Calculated properties

formula	space group	system	theory	remark	result
Mg3Te2Cl2	I213	-	PBEsol	-	Voigt–Reuss–Hill shear modulus 13.40 GPa; Hill Young's modulus EH 35.63 GPa; C11 51.87 GPa; C12 26.42 GPa; C44 13.86 GPa
Ga2BP3	P3m1	uniaxial strain ∥ [0001]: -2.4%	r²SCAN	-	volume per atom 17 Å3/atom
BaCa2SeO6	R-3	+2% (0001) biaxial strain	PET-OMat-S (machine-learned potential)	without LO-TO splitting	highest Γ-point phonon frequency 609 cm^-1
Cs5F4Cl	C2/m	shear strain of +2.25% between the [100] and [010] directions	HISS+SOC	-	theoretical direct band gap 7.184 eV